Calculated properties

vdW-DF2 predicts that Ag3Cu7 (space group P4/mmm) has a density of states within about 0.2 eV of the Fermi level of 0.293 states/eV per atom.

DFT-r2SCAN predicts that a Cl atom occupying a F lattice site (Cl(F)) (next to 1 Mn and 1 Ti) in MnTi2F9 (space group P-3m1) (1/27 substitution) has a substitution energy of 2.56 eV.

DFT (LDA) gives IrRu3 (space group P63/mmc) a density of states within about 0.2 eV of the Fermi level of 0.866 states/eV per atom.

PET-OMat-S (machine-learned potential) predicts that the (110) AuO surface (space group I41/a) (d_slab = 9.6 Å) has a surface energy of 0.58 J/m2.

HSE03 predicts that Al2MoTi (space group Imm2) has a calculated band gap of 0.00 eV.

PET-MAD-S 1.6 (machine-learned potential) predicts that a neutral Pt-on-Rh antisite in Y5Rh2Pt (space group Fmmm) (32-atom cell, from the pure elements) (remark: doubtful: it relaxed to a cell whose proportions differ from the given one's by over 8%) has a defect formation energy of -0.89 eV.

DFT-PBEsol predicts that a (10-10) thin film of Na3Sr3Sb2Bi (~14 Å thick, indexed on the ordered crystal's axes, outermost Sr replaced by Eu) has a largest spin moment on one atom of 6.918 μB.

TASK gives Pt4Co (space group I4/m) a density of states within about 0.4 eV of the Fermi level of 1.006 states/eV per atom, a spin polarisation near the Fermi level of -44.17 % and a largest spin moment on one atom of 2.334 μB.